DFT results

crystal  case  functional  remark  lowest unoccupied orbital energy ε_LUMO of the slab relative to E_vac (post-step, any volatile product removed) [eV]
H-terminated Ge(111) (one H per surface Ge atom)  etch step (*Ge)GeH2(OH) → *GeH + GeH(OH)(g) (GeH(OH) leaving), periodic slab with a lateral area of 1.25 nm²  r2SCAN+rVV10  its k-points omit Γ, so the gap may be too wide  -3.20
H-terminated Si(110) (one H per surface Si atom)  etch step (*Si)(*SiH)2Si• + PF5(g) → (*Si)(*SiH)2SiF + PF4(g) (the dangling bond taking F from PF5), periodic slab with a lateral area of 1.25 nm²  HSE06-D3(BJ)//r2SCAN+rVV10  its k-points omit Γ, so the gap may be too wide  -3.18